harmonic transition-state theory on rev-vdW-DF2 gives the reaction Cu(hfac)2* → Cu(CF3C(O)CC(CF3)O)(hfac)* + H* on Al-terminated θ-CuAl2(001) precovered with 15.9 Al per nm² (1.83 nm² cell, hfac: hexafluoroacetylacetonate) (remark: this method missed its lab check on clean surfaces' barriers; it may split as it lands; only an estimate, as no saddle converged; may be too fast, as any rise to the separated fragments isn't counted) a decadic logarithm of the forward rate coefficient in s⁻¹ at 200 °C of -10.0, a decadic logarithm of the forward rate coefficient in s⁻¹ at 300 °C of -5.9 and a decadic logarithm of the forward rate coefficient in s⁻¹ at 400 °C of -3.0.